Nb$_{4}$C$_{3}$P [R$\bar{3}$m, No. 166] by r2SCAN meta-GGA → energy of formation -0.7 eV per atom
TaW4Co4 [I4/mmm] by r2SCAN meta-GGA → energy of formation 0.3 eV per atom
Lu2Co3NiSi4 [Ibam], Ibam order with 25% unlike pairs by r2SCAN meta-GGA → energy of formation -0.8 eV per atom
Ba2PtPdSn4 [Amm2] by MS-B86bl (remark: doubtful: it includes the strain energy of another functional's geometry) → energy of formation -0.8 eV per atom
HgAsP [C2, No. 5] by DFT-LDA (remark: doubtful: it includes the strain energy of another functional's geometry) → energy of formation 0.1 eV per atom
Co$_{5}$Ni$_{2}$Ge$_{4}$ [P3m1, No. 156] by MACE-MPA-0 (machine-learned potential) → energy of formation -0.2 eV per atom
CrCo$_{2}$ [Cm, No. 8] by DFT (PBEsol) → energy of formation 0.1 eV per atom
Ru$_{5}$Al$_{6}$ [Immm, No. 71] by r2SCAN+rVV10 → energy of formation -0.6 eV per atom
La2As4O8BrCl [I4/mmm] by r2SCAN meta-GGA → energy of formation -1.8 eV per atom
Au$_{2}$CuIn [Fm$\bar{3}$m, No. 225] by optB88-vdW (remark: doubtful: it includes the strain energy of another functional's geometry) → energy of formation -0.1 eV per atom
Li$_{2}$WF$_{6}$ [P312, No. 149] by SCAN (remark: doubtful: it includes the strain energy of another functional's geometry) → energy of formation -2.7 eV per atom
MgAg4Sn [F-43m] by r2SCAN meta-GGA → energy of formation 0.0 eV per atom
Sr$_{2}$RhCoSi$_{2}$ [P$\bar{4}$m2, No. 115] by TM (remark: doubtful: it includes the strain energy of another functional's geometry) → energy of formation -0.6 eV per atom
Pt2PbGe2 [P63/mmc] by DFT-LDA (remark: doubtful: it includes the strain energy of another functional's geometry) → energy of formation -0.3 eV per atom
Mg$_{4}$IrPtAl$_{2}$ [P$\bar{6}$m2, No. 187] by r2SCAN+rVV10 (remark: doubtful: it includes the strain energy of another functional's geometry) → energy of formation -0.7 eV per atom
Zr$_{3}$In [P6$_{3}$/mmc, No. 194] by MS1 → energy of formation -0.3 eV per atom
Ti2CoPd2Si4 [P-3m1] by DFT (PBEsol) → energy of formation -0.5 eV per atom
Sr$_{3}$MnFeO$_{7}$ [Cmcm, No. 63] by DFT (PBEsol) (remark: not the ground state) → energy of formation -2.4 eV per atom
Mg$_{3}$HfRh$_{8}$ [P3m1, No. 156] by r2SCAN+rVV10+SOC → energy of formation -0.4 eV per atom
Sc4NbP5 [Immm] by r2SCAN-L (remark: doubtful: it includes the strain energy of another functional's geometry) → energy of formation -1.4 eV per atom
CuAsSe [P21/m] by r2SCAN meta-GGA (remark: doubtful: the cell's symmetry or starting geometry may have kept it from a lower structure) → energy of formation 0.0 eV per atom
YScC$_{3}$N$_{6}$ [Cm, No. 8] by RPA@r2SCAN → energy of formation -0.7 eV per atom
CuAgGa$_{2}$Se$_{4}$ [Aem2, No. 39] by r2SCAN meta-GGA → energy of formation -0.5 eV per atom
ZrTi$_{5}$AlAs$_{2}$ [Amm2, No. 38] by HSE06 hybrid DFT → energy of formation -0.7 eV per atom